First-principles data

Within DFT (LDA), In₂Bi₂SSeTe₄ [#8] (remark: doubtful: it includes the strain energy of another functional's geometry) is found to have an energy of mixing from In4SSeTe4 and Bi4SSeTe4 in the Cm structure of 14.20 meV/atom.
In3BiSSeTe4 [Cm] was studied in OFR2 (remark: doubtful: it includes the strain energy of another functional's geometry), where its energy of mixing from In4SSeTe4 and Bi4SSeTe4 in the Cm structure equals -0.654 meV/atom.